Simulation summary

Al2 Ir1 Si2 (C2/m, No. 12) by r2SCAN -> rise of the highest Raman-active line for 1% of linear compression 22.9 cm⁻¹
Sb1 Si1 Te3 (R-3, No. 148) by PBEsol -> rise of the highest Raman-active line for 1% of linear compression 1.11 cm⁻¹
As1 Ge1 W1 (C2/m, No. 12) by PBEsol -> rise of the highest Raman-active line for 1% of linear compression 16.4 cm⁻¹
Ge1 In1 Te1 (R-3m, No. 166) by r2SCAN+rVV10 -> rise of the highest Raman-active line for 1% of linear compression 3.07 cm⁻¹
Co1 Si4 (I4/mmm, No. 139) by r2SCAN -> rise of the highest Raman-active line for 1% of linear compression 23.2 cm⁻¹
In1 Sb1 Te2 (R3m, No. 160) by r2SCAN+rVV10 -> rise of the highest Raman-active line for 1% of linear compression 1.30 cm⁻¹
chalcopyrite copper aluminum sulfide by LDA -> rise of the highest Raman-active line for 1% of linear compression 19.5 cm⁻¹
In5SnSb3Te (P1) by r2SCAN+rVV10 -> rise of the highest Raman-active line for 1% of linear compression 8.00 cm⁻¹
Ge1 Hf1 Mo1 (Pnma, No. 62) by r2SCAN -> rise of the highest Raman-active line for 1% of linear compression 15.5 cm⁻¹
Nb2 Ni1 Si2 (P4/mbm, No. 127) by r2SCAN -> rise of the highest Raman-active line for 1% of linear compression 21.9 cm⁻¹
Al2 Ge2 Y1 (P-3m1, No. 164) by r2SCAN -> rise of the highest Raman-active line for 1% of linear compression 13.9 cm⁻¹
Ge2 Pt7 Sn1 (I4/mmm, No. 139) by r2SCAN -> rise of the highest Raman-active line for 1% of linear compression 16.2 cm⁻¹